ωB97M-V//ωB97X-D3(BJ) gives the gas-phase dissociation GaMe3(PMe3) → GaMe3 + PMe3 (remark: not checked against measurements) a bond dissociation energy D_0 of 0.71 eV.
PBEsol predicts that Ca,O-codoped wurtzite Al$_{0.67}$Sc$_{0.33}$N with 4.17% of the cation sites occupied by Ca and 4.17% of the anion sites by O (fully relaxed, one Al$_{30}$Sc$_{16}$Ca$_{2}$N$_{46}$O$_{2}$ SQS, lowest unconstrained polarization switching pathway found for 48 f.u.) (remark: not checked against measurements) has a ferroelectric switching barrier of 55.0 meV per formula unit.
ωB97M-V/SMD//B3LYP-D4 with no outer waters and a literature proton hydration energy predicts that the aqueous-phase deprotonation reaction C$_{6}$H$_{10}$NO$_{6}$⁺ → C$_{6}$H$_{9}$NO$_{6}$ + H⁺ (ligand, in any protonation state: nitrilotriacetate) (remark: this method missed its lab check; the method's mean absolute error on like measurements is 3.0 log units) has an acid dissociation exponent at 25 °C of -0.5 and a standard Gibbs free energy of reaction at 25 °C of -2.8 kJ mol⁻¹.
optB88-vdW//rev-vdW-DF2 gives the reaction CH3CN* → CH2CN* + H* on N/Ti-terminated TiN(100) (remark: the same calculation in rev-vdW-DF2 missed its lab check) an activation barrier relative to the adsorbed reactant of 1.10 eV and an apparent activation energy relative to the gas-phase reactant of 0.37 eV.
RPBE//r2SCAN+rVV10 gives the reaction SiHCl3(g) → SiHCl2* + Cl* (dissociative adsorption) at the two atoms of one dimer (bare Si and bare Si) on Br/Si(001)-(2×1), Br-covered everywhere but the reaction site (periodic surface cell, 2.36 nm²) (remark: r2SCAN+rVV10 missed its lab check on barriers) an activation energy with respect to the adsorbed reactant of 0.38 eV, an E$_{TS}$ relative to separated reactants of 0.75 eV, an activation energy of the reverse reaction of 1.36 eV and an overall activation energy, largest rise from any state to a later one of 0.75 eV.
LDA predicts that ferroelectric orthorhombic (Pca2_1) HfO$_{2}$ with 1.56% uncompensated oxygen vacancies (per O site) (sharing the in-plane lattice of the polar phase's (111) film at 0% biaxial strain, in the orientation where its own energy is lowest, Hf$_{32}$O$_{63}$ computational cell) (remark: not checked against measurements) has an energy difference from the polar Pca2_1 film, E − E$_{film}$(Pca2_1) of 0.0 meV per formula unit.
PBE0-D3(BJ)//ωB97X-D3(BJ) predicts that dissociative electron attachment to gas-phase LuBr$_{2}$ yielding LuBr⁻ + Br (remark: not checked against measurements) has a thermochemical reaction threshold ΔE(0 K) of 3.44 eV.
HSE06 gives interstitial Ta in As2Se3 [C2/m] (remark: a lower state may be missing; a further charge may be stable; this method missed its lab check) a lowest value of q among the stable charge states of -1 e.